RuZnP2 (R3m), +2.4% isotropic strain within the (0001) plane | DFT-PBE | density of states within about 0.2 eV of the Fermi level 0.817 states/eV per atom | mean Fermi velocity 3.293 10⁵ m/s
RbCsI8 (Pc) | DFT-PBE | energy of formation -0.82 eV/atom
Ga3Sc2AlN6 (P3m1), uniaxially strained by +1% along [0001] | DFT-PBEsol | theoretical smallest direct gap 1.700 eV
NiPtRu2 (Pmmm) | DFT (r2SCAN) | volume 13.3 Å³/atom